First-principles data

| Crystal | Symmetry | System | Theory | Remark | Result |
|---|---|---|---|---|---|
| AgAlSiO4 | I-4 | electron carriers | HSE06 + SOC | - | S at carrier concentration 1e+18 cm⁻³ and T = 300 K -395 μV K⁻¹; S at carrier concentration 1e+19 cm⁻³ and T = 300 K -205 μV K⁻¹; S at carrier concentration 1e+20 cm⁻³ and T = 300 K -64 μV K⁻¹ |
| Na3H5Se4O16 | P-1 | electron carriers | HSE06 + SOC | - | S at carrier concentration 1e+18 cm⁻³ and T = 300 K -428 μV K⁻¹; S at carrier concentration 1e+19 cm⁻³ and T = 300 K -235 μV K⁻¹; S at carrier concentration 1e+20 cm⁻³ and T = 300 K -81 μV K⁻¹ |
| CaZnOS | P6_3mc | electron carriers | HSE06 + SOC | - | S at carrier concentration 1e+18 cm⁻³ and T = 300 K -331 μV K⁻¹; S at carrier concentration 1e+19 cm⁻³ and T = 300 K -150 μV K⁻¹; S at carrier concentration 1e+20 cm⁻³ and T = 300 K -41 μV K⁻¹ |
| Ba2LaSnS5 | Cmc21 | holes | r2SCAN + SOC | The undoped crystal's own electrons and holes change the coefficient by 10 μV/K or more up to 10²¹ per cm³ at 300 K, up to 10²¹ at 600 K and up to 10²¹ at 900 K, and the second set's often at heavier doping and lower temperature too. Those values, of which some even have their sign reversed, hang on the overlap, and on giving electrons and holes the same relaxation time. r2SCAN can close a real gap. HSE06 gives these bands no gap | S at carrier concentration 1e+18 cm⁻³ and T = 300 K 2 μV K⁻¹; S at carrier concentration 1e+19 cm⁻³ and T = 300 K 3 μV K⁻¹; S at carrier concentration 1e+20 cm⁻³ and T = 300 K 1 μV K⁻¹; S at carrier concentration 1e+21 cm⁻³ and T = 300 K -2 μV K⁻¹ |
| In3SbS6 | P2_1/m | hole transport | r2SCAN + SOC | - | S at carrier concentration 1e+18 cm⁻³ and T = 300 K 624 μV K⁻¹; S at carrier concentration 1e+19 cm⁻³ and T = 300 K 426 μV K⁻¹; S at carrier concentration 1e+20 cm⁻³ and T = 300 K 229 μV K⁻¹; S at carrier concentration 1e+21 cm⁻³ and T = 300 K 68 μV K⁻¹ |
| Ag2GeS3 | Cmc21 | electrons | r2SCAN + SOC | - | S at carrier concentration 1e+18 cm⁻³ and T = 300 K -280 μV K⁻¹; S at carrier concentration 1e+19 cm⁻³ and T = 300 K -113 μV K⁻¹; S at carrier concentration 1e+20 cm⁻³ and T = 300 K -32 μV K⁻¹ |
| Hf(AsO4)F | C2/m | electron carriers | HSE06 + SOC | - | S at carrier concentration 1e+18 cm⁻³ and T = 300 K -522 μV K⁻¹; S at carrier concentration 1e+19 cm⁻³ and T = 300 K -329 μV K⁻¹; S at carrier concentration 1e+20 cm⁻³ and T = 300 K -170 μV K⁻¹; S at carrier concentration 1e+21 cm⁻³ and T = 300 K -69 μV K⁻¹ |
| C7H4N3OTl | P-1 | electron carriers | r2SCAN + SOC | - | S at carrier concentration 1e+18 cm⁻³ and T = 300 K -603 μV K⁻¹; S at carrier concentration 1e+19 cm⁻³ and T = 300 K -405 μV K⁻¹; S at carrier concentration 1e+20 cm⁻³ and T = 300 K -212 μV K⁻¹; S at carrier concentration 1e+21 cm⁻³ and T = 300 K -44 μV K⁻¹ |
| RhSbS | P2_13 | electron carriers | r2SCAN + SOC | The undoped crystal's own electrons and holes change the coefficient by 10 μV/K or more up to 10¹⁹ per cm³ at 900 K, and the second set's often at heavier doping and lower temperature too. Those values hang on the gap, and on giving electrons and holes the same relaxation time. r2SCAN usually makes a gap too narrow. HSE06 gives these bands a gap of 1.43 eV | S at carrier concentration 1e+18 cm⁻³ and T = 300 K -708 μV K⁻¹; S at carrier concentration 1e+19 cm⁻³ and T = 300 K -510 μV K⁻¹; S at carrier concentration 1e+20 cm⁻³ and T = 300 K -313 μV K⁻¹; S at carrier concentration 1e+21 cm⁻³ and T = 300 K -130 μV K⁻¹ |
| La3Au3Bi4 | I-43d | electron carriers | r2SCAN + SOC | The undoped crystal's own electrons and holes change the coefficient by 10 μV/K or more up to 10¹⁹ per cm³ at 600 K and up to 10²⁰ at 900 K, and the second set's often at heavier doping and lower temperature too. Those values hang on the gap, and on giving electrons and holes the same relaxation time. r2SCAN usually makes a gap too narrow. HSE06 gives these bands a gap of 0.49 eV | S at carrier concentration 1e+18 cm⁻³ and T = 300 K -462 μV K⁻¹; S at carrier concentration 1e+19 cm⁻³ and T = 300 K -270 μV K⁻¹; S at carrier concentration 1e+20 cm⁻³ and T = 300 K -115 μV K⁻¹; S at carrier concentration 1e+21 cm⁻³ and T = 300 K -47 μV K⁻¹ |
| Re4Si7 | Cm | electron carriers | r2SCAN + SOC | The undoped crystal's own electrons and holes change the coefficient by 10 μV/K or more up to 10²⁰ per cm³ at 300 K, up to 10²⁰ at 600 K and up to 10²⁰ at 900 K, and the second set's often at heavier doping and lower temperature too. Those values, of which some even have their sign reversed, hang on the overlap, and on giving electrons and holes the same relaxation time. HSE06 gives these bands a gap of 0.25 eV | S at carrier concentration 1e+18 cm⁻³ and T = 300 K 23 μV K⁻¹; S at carrier concentration 1e+19 cm⁻³ and T = 300 K 0 μV K⁻¹; S at carrier concentration 1e+20 cm⁻³ and T = 300 K -95 μV K⁻¹; S at carrier concentration 1e+21 cm⁻³ and T = 300 K -30 μV K⁻¹ |
| CdZnTe2 | I-42d | electrons | HSE06 + SOC | - | S at carrier concentration 1e+18 cm⁻³ and T = 300 K -215 μV K⁻¹; S at carrier concentration 1e+19 cm⁻³ and T = 300 K -71 μV K⁻¹ |
| Ca2Ti7O16 | R-3 | hole transport | HSE06 + SOC | - | S at carrier concentration 1e+18 cm⁻³ and T = 300 K 666 μV K⁻¹; S at carrier concentration 1e+19 cm⁻³ and T = 300 K 468 μV K⁻¹; S at carrier concentration 1e+20 cm⁻³ and T = 300 K 274 μV K⁻¹; S at carrier concentration 1e+21 cm⁻³ and T = 300 K 110 μV K⁻¹ |
| Mg6ZrS8 | Fm-3m | holes | HSE06 + SOC | - | S at carrier concentration 1e+18 cm⁻³ and T = 300 K 620 μV K⁻¹; S at carrier concentration 1e+19 cm⁻³ and T = 300 K 422 μV K⁻¹; S at carrier concentration 1e+20 cm⁻³ and T = 300 K 232 μV K⁻¹; S at carrier concentration 1e+21 cm⁻³ and T = 300 K 89 μV K⁻¹ |
| SnP3 | R-3m | hole transport | HSE06 + SOC | - | S at carrier concentration 1e+18 cm⁻³ and T = 300 K 2 μV K⁻¹; S at carrier concentration 1e+19 cm⁻³ and T = 300 K 2 μV K⁻¹; S at carrier concentration 1e+20 cm⁻³ and T = 300 K 2 μV K⁻¹; S at carrier concentration 1e+21 cm⁻³ and T = 300 K 2 μV K⁻¹ |
| NdZnAsO | P4/nmm | electrons | r2SCAN + SOC | - | S at carrier concentration 1e+18 cm⁻³ and T = 300 K -344 μV K⁻¹; S at carrier concentration 1e+19 cm⁻³ and T = 300 K -162 μV K⁻¹; S at carrier concentration 1e+20 cm⁻³ and T = 300 K -57 μV K⁻¹ |
| CaAl2Ge2 | P-3m1 | electrons | r2SCAN + SOC | The undoped crystal's own electrons and holes change the coefficient by 10 μV/K or more up to 10²⁰ per cm³ at 300 K, up to 10²⁰ at 600 K and up to 10²⁰ at 900 K, and the second set's often at heavier doping and lower temperature too. Those values hang on the overlap, and on giving electrons and holes the same relaxation time. r2SCAN can close a real gap. HSE06 gives these bands no gap | S at carrier concentration 1e+18 cm⁻³ and T = 300 K -50 μV K⁻¹; S at carrier concentration 1e+19 cm⁻³ and T = 300 K -52 μV K⁻¹; S at carrier concentration 1e+20 cm⁻³ and T = 300 K -59 μV K⁻¹; S at carrier concentration 1e+21 cm⁻³ and T = 300 K -29 μV K⁻¹ |
| Ca3Ni7B2 | R-3m | holes | r2SCAN + SOC | The undoped crystal's own electrons and holes change the coefficient by 10 μV/K or more up to 10²¹ per cm³ at 300 K, up to 10²¹ at 600 K and up to 10²¹ at 900 K, and the second set's often at heavier doping and lower temperature too. Those values, of which some even have their sign reversed, hang on the overlap, and on giving electrons and holes the same relaxation time. r2SCAN can close a real gap. HSE06 gives these bands no gap | S at carrier concentration 1e+18 cm⁻³ and T = 300 K -20 μV K⁻¹; S at carrier concentration 1e+19 cm⁻³ and T = 300 K -19 μV K⁻¹; S at carrier concentration 1e+20 cm⁻³ and T = 300 K -18 μV K⁻¹; S at carrier concentration 1e+21 cm⁻³ and T = 300 K 2 μV K⁻¹ |
| Sr5Te4Se | I4/mmm | electrons | HSE06 + SOC | - | S at carrier concentration 1e+18 cm⁻³ and T = 300 K -474 μV K⁻¹; S at carrier concentration 1e+19 cm⁻³ and T = 300 K -281 μV K⁻¹; S at carrier concentration 1e+20 cm⁻³ and T = 300 K -109 μV K⁻¹; S at carrier concentration 1e+21 cm⁻³ and T = 300 K -29 μV K⁻¹ |
| InGaO2 | R-3m | electrons | r2SCAN + SOC | The undoped crystal's own electrons and holes change the coefficient by 10 μV/K or more up to 10²⁰ per cm³ at 300 K, up to 10²⁰ at 600 K and up to 10²⁰ at 900 K, and the second set's often at heavier doping and lower temperature too. Those values, of which some even have their sign reversed, hang on the overlap, and on giving electrons and holes the same relaxation time. r2SCAN can close a real gap. HSE06 gives these bands a gap of 0.05 eV | S at carrier concentration 1e+18 cm⁻³ and T = 300 K 42 μV K⁻¹; S at carrier concentration 1e+19 cm⁻³ and T = 300 K 39 μV K⁻¹; S at carrier concentration 1e+20 cm⁻³ and T = 300 K -31 μV K⁻¹; S at carrier concentration 1e+21 cm⁻³ and T = 300 K -40 μV K⁻¹ |
| Rb2Ba3Cu2Sb2S10 | C2/m | electrons | r2SCAN + SOC | - | S at carrier concentration 1e+18 cm⁻³ and T = 300 K -608 μV K⁻¹; S at carrier concentration 1e+19 cm⁻³ and T = 300 K -410 μV K⁻¹; S at carrier concentration 1e+20 cm⁻³ and T = 300 K -218 μV K⁻¹; S at carrier concentration 1e+21 cm⁻³ and T = 300 K -61 μV K⁻¹ |
| Bi2Te2S | P21/m | holes | r2SCAN + SOC | The undoped crystal's own electrons and holes change the coefficient by 10 μV/K or more up to 10¹⁹ per cm³ at 300 K, up to 10²⁰ at 600 K and up to 10²¹ at 900 K, and the second set's often at heavier doping and lower temperature too. Those values, of which some even have their sign reversed, hang on the gap, and on giving electrons and holes the same relaxation time. r2SCAN usually makes a gap too narrow. HSE06 gives these bands a gap of 0.18 eV | S at carrier concentration 1e+18 cm⁻³ and T = 300 K -160 μV K⁻¹; S at carrier concentration 1e+19 cm⁻³ and T = 300 K 51 μV K⁻¹; S at carrier concentration 1e+20 cm⁻³ and T = 300 K 236 μV K⁻¹; S at carrier concentration 1e+21 cm⁻³ and T = 300 K 62 μV K⁻¹ |
| ZnBe3Te4 | P-43m | electron carriers | r2SCAN + SOC | - | S at carrier concentration 1e+18 cm⁻³ and T = 300 K -356 μV K⁻¹; S at carrier concentration 1e+19 cm⁻³ and T = 300 K -179 μV K⁻¹; S at carrier concentration 1e+20 cm⁻³ and T = 300 K -111 μV K⁻¹; S at carrier concentration 1e+21 cm⁻³ and T = 300 K -46 μV K⁻¹ |
| TbSF | P4/nmm | hole transport | DFT-HSE06 | - | S at carrier concentration 1e+18 cm⁻³ and T = 300 K 572 μV K⁻¹; S at carrier concentration 1e+19 cm⁻³ and T = 300 K 374 μV K⁻¹; S at carrier concentration 1e+20 cm⁻³ and T = 300 K 186 μV K⁻¹; S at carrier concentration 1e+21 cm⁻³ and T = 300 K 35 μV K⁻¹ |